According to LDA, AlGaScInO₆ [R3] has a volumetric mass density of 5.708 g/cm³, a ⟨d_NN⟩ of 1.932 angstrom, a cell length a of 5.073 angstrom, a cell length c of 13.80 angstrom, an average distance between Ga and its 6 nearest neighbours of 1.991 angstrom and an average distance between Sc and its 6 nearest neighbours of 2.096 angstrom.

According to PBE+D3(BJ), MoTi₃Se₄Te₃S [Pm] has a volumetric mass density of 6.211 g/cm³, a ⟨d_NN⟩ of 2.550 angstrom, a cell length a of 6.048 angstrom, a cell length b of 3.379 angstrom, a cell length c of 12.70 angstrom and an angle β between the conventional lattice vectors a and c of 90.73 degrees.

According to GGA-PBE, VTaN₂ [P6̄] has a volumetric mass density of 10.37 g/cm³, a ⟨d_NN⟩ of 2.045 angstrom, a cell length a of 5.084 angstrom, a cell length c of 5.579 angstrom and an average distance between V and its 6 nearest neighbours of 2.079 angstrom.

At the GGA-PBEsol level, AgLi₃H₄F₈ [R3̄m] shows a volumetric mass density of 2.989 g/cm³, a ⟨d_NN⟩ of 1.392 angstrom, a cell length a of 6.434 angstrom, a cell length c of 13.23 angstrom, an average distance between Ag and its 6 nearest neighbours of 2.366 angstrom and an average distance between Li and its 6 nearest neighbours of 2.086 angstrom.

At the r²SCAN level, Ag2CdHgAs2S6 [P1] shows a volumetric mass density of 5.329 g/cm³, a ⟨d_NN⟩ of 2.349 angstrom, a cell length a of 6.593 angstrom, a cell length b of 6.595 angstrom, a cell length c of 7.799 angstrom and an average distance between Hg and its 4 nearest neighbours of 2.626 angstrom.

According to GGA-PBE, Al5P3Sb2 [C2] has a volumetric mass density of 3.243 g/cm³, a ⟨d_NN⟩ of 2.451 angstrom, a cell length a of 12.88 angstrom, a cell length b of 5.786 angstrom, a cell length c of 9.118 angstrom and an angle β between the conventional lattice vectors a and c of 134.7 degrees.

According to GGA-PBE, Pb₃TaScGe [C2] has a volumetric mass density of 10.96 g/cm³, a ⟨d_NN⟩ of 2.934 angstrom, a cell length a of 5.840 angstrom, a cell length b of 9.749 angstrom, a cell length c of 5.601 angstrom and an angle β between the conventional lattice vectors a and c of 119.0 degrees.

According to GGA-PBE, SnGeO₄ [C2] has a volumetric mass density of 3.439 g/cm³, a ⟨d_NN⟩ of 1.831 angstrom, a cell length a of 13.42 angstrom, a cell length b of 5.230 angstrom, a cell length c of 9.285 angstrom and an angle β between the conventional lattice vectors a and c of 130.9 degrees.